Calculated properties

Q: What does r2SCAN+rVV10 give for C5H5NO4S (P212121, orthorhombic)?
A: The mean Bader charge on carbon atoms is 0.33 e, the mean Bader charge on hydrogen atoms is 0.33 e, the mean Bader charge on oxygen atoms is -1.35 e, the mean Bader charge on nitrogen atoms is -1.37 e and the mean Bader charge on sulfur atoms is 3.46 e.

Task: estimate the DFT (r2SCAN) result for GaPdRhNi (F-43m, cubic).
Answer: mean Bader charge on nickel atoms 0.25 e, mean Bader charge on rhodium atoms -0.46 e, mean Bader charge on palladium atoms -0.42 e and mean Bader charge on gallium atoms 0.64 e

Q: What does DFT (r2SCAN) give for PtBiSe (P3m1, trigonal)?
A: The mean Bader charge on bismuth atoms is 0.78 e, the mean Bader charge on platinum atoms is -0.45 e and the mean Bader charge on selenium atoms is -0.34 e.

Task: estimate the DFT (r2SCAN) result for Ir4RhSc5 (P4/mmm, tetragonal).
Answer: mean Bader charge on scandium atoms 1.62 e, mean Bader charge on rhodium atoms -1.47 e and mean Bader charge on iridium atoms -1.66 e

Q: What does r2SCAN+rVV10 give for ordered BiAs0.5P0.5 (R3m, rhombohedral)?
A: The mean Bader charge on bismuth atoms is 0.64 e, the mean Bader charge on arsenic atoms is -0.57 e and the mean Bader charge on phosphorus atoms is -0.71 e.

Q: What does DFT (r2SCAN) give for CoThSiC (P4/nmm, tetragonal)?
A: The mean Bader charge on thorium atoms is 2.09 e, the mean Bader charge on cobalt atoms is -0.64 e, the mean Bader charge on silicon atoms is 0.82 e and the mean Bader charge on carbon atoms is -2.28 e.

Q: What does DFT (r2SCAN) give for SnPbTl2F6 (P1, triclinic)?
A: The mean Bader charge on thallium atoms is 0.84 e, the mean Bader charge on lead atoms is 1.53 e, the mean Bader charge on tin atoms is 1.59 e and the mean Bader charge on fluorine atoms is -0.80 e.

Task: estimate the DFT (r2SCAN) result for Eu5B3O9Cl (C2221, orthorhombic).
Answer: mean Bader charge on europium atoms 1.61 e, mean Bader charge on boron atoms 2.39 e, mean Bader charge on oxygen atoms -1.60 e and mean Bader charge on chlorine atoms -0.83 e

Q: What does DFT (r2SCAN) give for TaNbSi4 (C2/m)?
A: The mean Bader charge on tantalum atoms is 0.94 e, the mean Bader charge on niobium atoms is 0.91 e and the mean Bader charge on silicon atoms is -0.46 e.

Task: estimate the DFT (r2SCAN) result for YCoSi2 (P21/m).
Answer: mean Bader charge on yttrium atoms 1.66 e, mean Bader charge on cobalt atoms -0.84 e and mean Bader charge on silicon atoms -0.41 e

Q: What does r2SCAN+rVV10 give for ScLa3K4Te8 (R-3m, rhombohedral)?
A: The mean Bader charge on potassium atoms is 0.79 e, the mean Bader charge on lanthanum atoms is 1.75 e, the mean Bader charge on scandium atoms is 1.75 e and the mean Bader charge on tellurium atoms is -1.27 e.

Task: estimate the DFT (r2SCAN) result for CrAg3Au12 (P4/mmm).
Answer: mean Bader charge on chromium atoms 1.02 e, mean Bader charge on silver atoms 0.29 e and mean Bader charge on gold atoms -0.16 e

Task: estimate the DFT (r2SCAN) result for Ir5CoV2 (Pbam, orthorhombic).
Answer: mean Bader charge on vanadium atoms 1.38 e, mean Bader charge on cobalt atoms 0.18 e and mean Bader charge on iridium atoms -0.59 e

Task: estimate the r2SCAN+rVV10 result for Ga2AsSe4 (P4/nnc, tetragonal).
Answer: mean Bader charge on gallium atoms 1.07 e, mean Bader charge on arsenic atoms 0.49 e and mean Bader charge on selenium atoms -0.66 e

Task: estimate the DFT (r2SCAN) result for Zn11ZrMg (C2/m, monoclinic).
Answer: mean Bader charge on magnesium atoms 1.56 e, mean Bader charge on zirconium atoms 1.38 e and mean Bader charge on zinc atoms -0.27 e

Q: What does r2SCAN+rVV10 give for RuLa2Se (P4mm, tetragonal)?
A: The mean Bader charge on lanthanum atoms is 1.38 e, the mean Bader charge on ruthenium atoms is -1.44 e and the mean Bader charge on selenium atoms is -1.33 e.

Task: estimate the r2SCAN+U result for CuRa2Ge2O7 (P-421m, tetragonal).
Answer: mean Bader charge on radium atoms 1.68 e, mean Bader charge on copper atoms 1.23 e, mean Bader charge on germanium atoms 2.41 e and mean Bader charge on oxygen atoms -1.34 e

Task: estimate the DFT (r2SCAN) result for ZnIrNi (C2/m, monoclinic).
Answer: mean Bader charge on nickel atoms 0.07 e, mean Bader charge on iridium atoms -0.53 e and mean Bader charge on zinc atoms 0.47 e

Task: estimate the r2SCAN+U result for Mn5(PO4)2(P2O7)2 (P21/c).
Answer: mean Bader charge on manganese atoms 1.88 e, mean Bader charge on phosphorus atoms 3.88 e and mean Bader charge on oxygen atoms -1.49 e

Q: What does DFT (r2SCAN) give for PdRu2V (P4/mmm, tetragonal)?
A: The mean Bader charge on vanadium atoms is 1.22 e, the mean Bader charge on ruthenium atoms is -0.31 e and the mean Bader charge on palladium atoms is -0.60 e.

Task: estimate the r2SCAN+rVV10 result for Am4OBr6 (P63mc).
Answer: mean Bader charge on americium atoms 1.49 e, mean Bader charge on oxygen atoms -1.38 e and mean Bader charge on bromine atoms -0.76 e

Task: estimate the DFT (r2SCAN) result for OsNiLa (Imma, orthorhombic).
Answer: mean Bader charge on lanthanum atoms 1.29 e, mean Bader charge on nickel atoms -0.38 e and mean Bader charge on osmium atoms -0.90 e

Task: estimate the DFT (r2SCAN) result for Ga2AuCu5 (I4/mmm, tetragonal).
Answer: mean Bader charge on copper atoms 0.01 e, mean Bader charge on gold atoms -0.72 e and mean Bader charge on gallium atoms 0.34 e

Task: estimate the DFT (r2SCAN) result for Y3Ag2Sn (Cmmm).
Answer: mean Bader charge on yttrium atoms 1.56 e, mean Bader charge on silver atoms -1.48 e and mean Bader charge on tin atoms -1.73 e